compound  symmetry  case  method  remark  result
MgRh2Si  Cmcm  (001) surface plane, thickness t = 14.0 Å  HSE06  doubtful: it includes the strain energy of another functional's geometry  surface energy σ 1.92 J m-2
Br3HgRb  C2/m  (001) surface plane, thickness t = 20.4 Å  r2SCAN  -  IP 6.62 eV